formula, space group, case, functional, remark, result
wurtzite ZnO, -, "vacancy-vacancy pair (v_Zn–v_O), lowest-energy configuration for each charge state", HSE06, not checked against measurements, "relaxation volume (charge +2, Fermi level at the valence band top) 15.8 Å³; relaxation volume (charge +2, Fermi level at the conduction band bottom) 21.0 Å³; slope of the formation energy with tensile biaxial strain in the (001) plane (charge +2, Fermi level at the valence band top) -203 meV/%; slope of the formation energy with tensile strain under uniaxial stress along [100] (charge +2, Fermi level at the valence band top, minimum over orientations) -59 meV/%; slope of the formation energy with tensile strain under uniaxial stress along [100] (charge +2, Fermi level at the valence band top, maximum over orientations) -53 meV/%"
ZrSiO4, I41/amd, "La on Zr's site, in its lowest form at each charge", DD-r2SCAN, not checked against measurements, relaxation volume (charge 0) 18.2 Å³
diamond cubic Si, Fd-3m, "Ga on Si's site next to N on Si's site, in its lowest form at each charge", r2SCAN, -, "relaxation volume (charge 0) -17.9 Å³; slope of the formation energy with tensile biaxial strain in the (001) plane (charge 0) 137 meV/%; slope of the formation energy with tensile strain under uniaxial stress along [110] (charge 0, minimum over orientations) 38 meV/%; slope of the formation energy with tensile strain under uniaxial stress along [110] (charge 0, maximum over orientations) 90 meV/%"
fcc Rh, -, "vacancy-Ta pair (v_Rh–Ta_Rh), at the lowest point of the migration energy curve", RPBE, a rival form or path lies close; the same calculation in PBEsol missed its lab check, relaxation volume -1.6 Å³
MnP-type NiSi, -, Si-site P (P_Si), r2SCAN, not checked against measurements, relaxation volume -0.1 Å³; slope of the formation energy with tensile biaxial strain in the (001) plane -9 meV/%; slope of the formation energy with tensile strain under uniaxial stress along [100] 1 meV/%
zinc-blende SiGe, "F-43m, #216", "interstitial Fe (Fe_i), atomically ordered alloy, global-minimum geometry for each charge state q", DD-r2SCAN, not checked against measurements, relaxation volume (charge 0) 2.4 Å³; slope of the formation energy with tensile biaxial strain in the (001) plane (charge 0) -17 meV/%; slope of the formation energy with tensile strain under uniaxial stress along [110] (charge 0) -8 meV/%
nickel silicide (Ni3Si), "Pm-3m, #221", "N diffusing interstitially, N surrounded by 1 Si and 3 Ni at the rate-determining saddle point for three-dimensional diffusion", r2SCAN, "rough, from a coarse k-mesh", relaxation volume 11.2 Å³
α-quartz GeO2, -, "Ge-site Hf (Hf_Ge), lowest-energy configuration for each charge state", DD-r2SCAN, not checked against measurements, "relaxation volume (charge 0) 18.6 Å³; slope of the formation energy with tensile biaxial strain in the (001) plane (charge 0) -67 meV/%; slope of the formation energy with tensile strain under uniaxial stress along [100] (charge 0, minimum over orientations) -42 meV/%; slope of the formation energy with tensile strain under uniaxial stress along [100] (charge 0, maximum over orientations) 10 meV/%"
alpha-Al2O3, R-3c, "N on O's site next to interstitial Cu, in its lowest form at each charge", DD-r2SCAN, not checked against measurements, "relaxation volume (charge 0) 12.1 Å³; slope of the formation energy with tensile biaxial strain in the (001) plane (charge 0) -222 meV/%; slope of the formation energy with tensile strain under uniaxial stress along [100] (charge 0, minimum over orientations) -92 meV/%; slope of the formation energy with tensile strain under uniaxial stress along [100] (charge 0, maximum over orientations) -71 meV/%"
titanium silicide (TiSi2), "Fddd, #70", "P at a vacancy trap on the Ti sublattice, P surrounded by 7 Si and 4 Ti, one Si atom transferred from the Si to the Ti sublattice", r2SCAN, "rough, from a coarse k-mesh", relaxation volume 1.0 Å³
CsCl-type RuAl, -, Al-site Ta (Ta_Al), RPBE, not checked against measurements, relaxation volume 5.1 Å³; slope of the formation energy with tensile biaxial strain in the (001) plane -66 meV/%; slope of the formation energy with tensile strain under uniaxial stress along [100] -22 meV/%
face-centered cubic Ir, -, substitutional Cd (Cd_Ir), PBEsol, this method missed its lab check, relaxation volume 3.7 Å³; slope of the formation energy with tensile biaxial strain in the (111) plane -132 meV/%; slope of the formation energy with tensile strain under uniaxial stress along [100] -38 meV/%